Simulation summary

ordered Ta₀.₂₅Nb₀.₇₅S₂ (Cmmm, No. 65) by DFT (PBEsol) => lowest optical phonon at the zone centre (negative if imaginary) 48.94 cm⁻¹
In₃PAs₂ (I4̄m2, No. 119) by GFN1-xTB (tight binding) => lowest optical phonon at the zone centre (negative if imaginary) 23.30 cm⁻¹
1T-RhTe₂ (P3̄m1, No. 164), +1.2% equibiaxial strain in (0001) by DFT (PBE) => lowest optical phonon at the zone centre (negative if imaginary) 102.0 cm⁻¹
Mo₃S₄Se₂, 2D slab by DFT-LDA => lowest optical phonon at the zone centre (negative if imaginary) 113.6 cm⁻¹
Al₂YLaO₆ (Imm2, No. 44) by r2SCAN meta-GGA => lowest optical phonon at the zone centre (negative if imaginary) 28.89 cm⁻¹
PtOS (P4/nmm, No. 129), lattice parameters set to ZrOS values by PET-OMat-S (machine-learned potential) => lowest optical phonon at the zone centre (negative if imaginary) -339.0 cm⁻¹
ordered In₀.₅Al₀.₅Sb (I4̄2d, No. 122), +1% equibiaxial strain in (001) by PBE+D4 => lowest optical phonon at the zone centre (negative if imaginary) 40.72 cm⁻¹
antifluorite SnMg₂ (Fm3̄m, No. 225), under 2 GPa pressure by MACE-MPA-0 (machine-learned potential) => lowest optical phonon at the zone centre (negative if imaginary) 203.4 cm⁻¹
HfSTe, 2D slab, in-plane ε_xx = ε_yy = +0.5% by DFT (PBEsol) => lowest optical phonon at the zone centre (negative if imaginary) 93.45 cm⁻¹
InLi₅P (P4/mmm, No. 123) by DFT (PBE) => lowest optical phonon at the zone centre (negative if imaginary) 79.77 cm⁻¹
WMo6 (Fmmm) by PET-OMat-S (machine-learned potential) => lowest optical phonon at the zone centre (negative if imaginary) 60.09 cm⁻¹
Zn₂EuCSe (P3m1, No. 156) by MACE-MPA-0 (machine-learned potential) => lowest optical phonon at the zone centre (negative if imaginary) 75.82 cm⁻¹